crystal, symmetry, functional, result
Li2SrSiO4, I-42m, r2SCAN meta-GGA, calculated least direct gap 6.37 eV
Ba2RhZn4, I4/mmm, r2SCAN meta-GGA, permittivity at 633 nm (ε1) 1.4; permittivity at 633 nm (ε2) 7.2
CdNa4Si2Se6, C2, r2SCAN meta-GGA, mean electron effective mass 0.88 electron masses
Al3Zn3Ti2, Pmmm, r2SCAN meta-GGA, formation energy -0.40 eV per atom